Calculated properties

harmonic phonons (r2SCAN+U, with PBEsol+U's Born charges) predicts that monoclinic PdCrF5 (C2/c) has a lowest optical phonon frequency at Γ from r2SCAN+U (negative if imaginary) of -28 1/cm, a highest zone-centre mode frequency from r²SCAN+U, neglecting LO–TO splitting of 594 1/cm, a min ωph(q) over cell-doubling q (r2SCAN+U, < 0 if imaginary) of 15 1/cm, a r2SCAN+U most negative phonon frequency (0 if no imaginary modes) of -28 1/cm and a maximum phonon frequency ω_max calculated with r²SCAN+U of 652 1/cm.
r2SCAN+U, harmonic predicts that CaCu2O2 (I41/amd) (element: Ca) has a lowest optical phonon frequency at Γ from r2SCAN+U (negative if imaginary) of 49 1/cm, a highest zone-centre mode frequency from r²SCAN+U, neglecting LO–TO splitting of 623 1/cm, a min ωph(q) over cell-doubling q (r2SCAN+U, < 0 if imaginary) of -24 1/cm, a r2SCAN+U most negative phonon frequency (0 if no imaginary modes) of -24 1/cm and a maximum phonon frequency ω_max calculated with r²SCAN+U of 688 1/cm.
r2SCAN+U, harmonic gives Cd3MnO4 (I4/mmm) (element: O) a lowest optical phonon frequency at Γ from r2SCAN+U (negative if imaginary) of 104 1/cm, a highest zone-centre mode frequency from r²SCAN+U, neglecting LO–TO splitting of 413 1/cm, a min ωph(q) over cell-doubling q (r2SCAN+U, < 0 if imaginary) of 76 1/cm, a r2SCAN+U most negative phonon frequency (0 if no imaginary modes) of 0 1/cm, a maximum phonon frequency ω_max calculated with r²SCAN+U of 488 1/cm and a mean phonon wavenumber at the r²SCAN+U level of 232 1/cm.